Calculated properties

Within rev-vdW-DF2, HfMoGe4 (C2/m) is found to have a density of electronic states g(E) within roughly 0.2 eV on either side of the Fermi level of 0.312 states/eV per atom.
AgBa2Zn3 (R-3m, No. 166) was studied in rev-vdW-DF2, where its volume per atom equals 26 Å³ per atom.